We ran DFT-r2SCAN on AgTiO(BO<sub>3</sub>) (space group #174) and found that its magnetic moment per atom is 0.00 μ_B/atom.

When BaSr2Cd3Sb4 (space group I-42d) is calculated with r²SCAN+rVV10, the magnetic moment per atom is 0.00 μ_B/atom.

When TaSeS (space group #160) is calculated with DFT-r2SCAN, the magnetic moment per atom is 0.00 μ_B/atom.

We ran DFT (LDA) on BaCdGa (space group P-6m2) and found that its magnetic moment per atom is 0.00 μ_B/atom.